{"compound": "the reaction AlH(Me-amd)* → Al(Me-amd)* + H* on Al/Sc-terminated Al3Sc(111)", "system": "Me-amd: N,N'-dimethylacetamidinate", "method": "rev-vdW-DF2", "remark": "this method missed its lab check", "activation barrier relative to the adsorbed reactant [eV]": 0.60}
{"compound": "Mo(CH₂CHCH₂)(CO)(a) → Mo(CH₂CHCH₂)(a) + CO(a) on the molybdenum (111) surface", "method": "harmonic transition-state theory on r2SCAN+rVV10//rev-vdW-DF2", "remark": "the same calculation in rev-vdW-DF2 missed its lab check on barriers; the saddle has no imaginary mode on a rigid slab", "decadic logarithm of the forward rate coefficient in s⁻¹ at 200 °C": 12.4, "decadic logarithm of the forward rate coefficient in s⁻¹ at 300 °C": 12.5, "decadic logarithm of the forward rate coefficient in s⁻¹ at 400 °C": 12.5, "lg(k_rev/s⁻¹) at 300 °C, site-normalised, unit coverages": 11.1}
{"compound": "gas-phase reaction RhCp(CO)(OH2) → RhCp(CO) + H2O", "method": "a collision-limit estimate on CCSD(T)//PBE0-D3(BJ)", "remark": "not checked against measurements; a ground state's spin is unsure", "log10(k∞,max/s⁻¹) at 200 °C": 8.8, "log10(k∞,max/s⁻¹) at 300 °C": 10.2, "log10(k∞,max/s⁻¹) at 400 °C": 11.2}
{"compound": "elementary step SiCl₃N(CH₃)₂* + * → SiCl₂N(CH₃)₂* + Cl* on NbSi₂(101̄2) with Si termination", "method": "r2SCAN+rVV10//rev-vdW-DF2", "remark": "the same calculation in rev-vdW-DF2 missed its lab check", "activation barrier relative to the adsorbed reactant [eV]": 0.58, "energy of the activated complex relative to the reactant in the gas phase [eV]": -0.14}